DFT-HSE06 gives nitrogen vacancy near the HfO2/GaN(0001) interface (1.5-Å depth in GaN relative to interface 1, (0001) (Ga-polar) GaN face adjoining HfO2, bonded to 4 Ga atoms) (remark: one site in one model; a metastable level; this method missed its lab check) a Franck–Condon (vertical) charge transition level, 0 → -1, above the GaN valence band edge of 3.49 eV, a structural relaxation energy after vertical charging, q = 0 to q = -1 of 0.84 eV, a Franck–Condon (vertical) charge transition level, -1 → 0, above the GaN valence band edge of 1.78 eV, a structural relaxation energy after vertical charging, q = -1 to q = 0 of 0.86 eV and a mass-weighted distortion ΔQ (0/-1) of 3.5 amu^½ Å.

DFT-HSE06 gives Ga-vacancy defect near the interface of a pseudomorphically strained Al0.5Ga0.5N epilayer on GaN(0001) (4.2-Å depth in GaN relative to interface 2, (000-1) (N-polar) GaN face adjoining Al0.5Ga0.5N, bonded to 4 N atoms) (remark: one site in one model; a metastable level; the defect moves or rebonds away from this site; this method missed its lab check) a Franck–Condon (vertical) charge transition level, +3 → +2, above the GaN valence band edge of 2.21 eV, a structural relaxation energy after vertical charging, q = +3 to q = +2 of 1.27 eV, a Franck–Condon (vertical) charge transition level, +2 → +3, above the GaN valence band edge of -0.26 eV, a structural relaxation energy after vertical charging, q = +2 to q = +3 of 1.20 eV and a mass-weighted distortion ΔQ (+3/+2) of 8.3 amu^½ Å.

DFT-HSE06 predicts that Ga-vacancy defect near the interface of a pseudomorphically strained Al0.25Ga0.75N epilayer on GaN(0001) (Al0.25Ga0.75N side of interface 2, which is the N-polar (000-1) face of GaN, 3.5 Å in, 4 N nearest neighbours) (remark: one site in one model; a metastable level; the defect moves or rebonds away from this site; includes a wider rearrangement of the stack; this method missed its lab check; includes rebonding) has a Franck–Condon (vertical) charge transition level, +3 → +2, above the GaN valence band edge of 2.03 eV, a structural relaxation energy after vertical charging, q = +3 to q = +2 of 1.08 eV, a Franck–Condon (vertical) charge transition level, +2 → +3, above the GaN valence band edge of -0.16 eV, a structural relaxation energy after vertical charging, q = +2 to q = +3 of 1.11 eV and a mass-weighted distortion ΔQ (+3/+2) of 4.3 amu^½ Å.

DFT-HSE06 gives oxygen vacancy near the Al2SiO5/GaN(0001) interface (z = 0.8 Å into the a-Al2SiO5 from interface 1, GaN Ga face (0001) against amorphous Al2SiO5, coordinated by 2 Al and 1 Ga) (remark: one site in one model; a lower structure may be missing; this method missed its lab check) a Franck–Condon (vertical) charge transition level, +1 → +2, above the GaN valence band edge of 1.17 eV, a structural relaxation energy after vertical charging, q = +1 to q = +2 of 1.31 eV and a mass-weighted distortion ΔQ (+2/+1) of 4.4 amu^½ Å.